compound; symmetry; system; functional; remark; result
Ni3Co4Pt; P3m1; -; DFT (PBEsol); -; "density of states within about 0.2 eV of the Fermi level 1.208 states/eV per atom; spin polarisation near the Fermi level -70.30 %; shear modulus (Hill average) 107.2 GPa; Young's modulus (Hill average) 279.7 GPa; elastic constant C11 416.4 GPa; elastic constant C12 179.8 GPa"
Sc4SbTe3; Pmm2; -; DFT-LDA; -; density of states within about 0.2 eV of the Fermi level 0.666 states/eV per atom
Zr4C2AsSe; P-6m2; -; optB86b-vdW; -; density of states within about 0.2 eV of the Fermi level 0.397 states/eV per atom
OsMoTa2; Fm-3m; (111) plane strained biaxially by +4.5%, remaining dimensions unchanged; AM05; -; "density of states within about 0.2 eV of the Fermi level 0.270 states/eV per atom; mean Fermi velocity 4.454 10⁵ m/s"
NiCoW2Nb4; R-3m; -; DFT (PBEsol); -; "density of states within about 0.2 eV of the Fermi level 0.880 states/eV per atom; spin polarisation near the Fermi level 17.68 %; largest spin moment on one atom 1.006 μB"
CaMg6La; P-6m2; -; HSE06 hybrid DFT; -; density of states within about 0.2 eV of the Fermi level 0.718 states/eV per atom
Fe6BSi2; P-62m; (0001) plane strained biaxially by +3%, remaining dimensions unchanged; HSE06 hybrid DFT; -; "density of states within about 0.2 eV of the Fermi level 0.318 states/eV per atom; spin polarisation near the Fermi level -12.68 %; largest spin moment on one atom 2.864 μB; energy relative to the unstrained cell 24.07 meV/atom; mean in-plane stress, positive in tension 9.973 GPa"
hafnium(II) oxide; P-62m; -; DFT (PBEsol); -; "density of states within about 0.2 eV of the Fermi level 0.034 states/eV per atom; shear modulus (Hill average) 135.0 GPa; Young's modulus (Hill average) 337.7 GPa; elastic constant C11 390.1 GPa; elastic constant C12 116.7 GPa; elastic constant C13 157.5 GPa"
MnIrCoSn; F-43m; +2% uniaxial strain along [110]; DFT-LDA; -; "density of states within about 0.2 eV of the Fermi level 0.314 states/eV per atom; mean Fermi velocity 5.300 10⁵ m/s; spin polarisation near the Fermi level 65.78 %; largest spin moment on one atom 3.475 μB"
Ni2Co4WMo; Cmmm; +1.2% equibiaxial strain in (010); BLYP; -; density of states within about 0.2 eV of the Fermi level 1.169 states/eV per atom
AlMoV2; P42/mmc; under uniaxial strain of -1.5% in the [110] direction; rSCAN; -; density of states within about 0.2 eV of the Fermi level 1.298 states/eV per atom
TiTaMoCo; F-43m; -; rSCAN; -; "density of states within about 0.2 eV of the Fermi level 0.537 states/eV per atom; mean Fermi velocity 3.219 10⁵ m/s"
Al6CuNiPt2; Amm2; -; HSE06 hybrid DFT; -; density of states within about 0.2 eV of the Fermi level 0.175 states/eV per atom
Co2Y4Mg3; P2/m; under uniaxial strain of -0.75% in the [100] direction; HSE06 hybrid DFT; -; density of states within about 0.2 eV of the Fermi level 0.561 states/eV per atom
Zn2CuV; P4/mmm; -; DFT-LDA; not the ground state; "density of states within about 0.2 eV of the Fermi level 0.999 states/eV per atom; mean Fermi velocity 2.418 10⁵ m/s; largest spin moment on one atom 0.000 μB"
GaZr2B; R-3m; +0.5% equibiaxial strain in (11-20); optB88-vdW; -; "density of states within about 0.2 eV of the Fermi level 0.508 states/eV per atom; mean Fermi velocity 4.304 10⁵ m/s"